Computed values

BiAlTeO6 [P-6c2] by r2SCAN → volume per atom 12.5 Å3/atom
MgBe$_{3}$S$_{4}$ [Pmn2$_{1}$] by r2SCAN+rVV10 → volume per atom 16.2 Å3/atom
K2Zn2As2Br [I4/mmm] by r2SCAN → volume per atom 25.4 Å3/atom
InPb$_{4}$Bi [Amm2] by r2SCAN → volume per atom 30.6 Å3/atom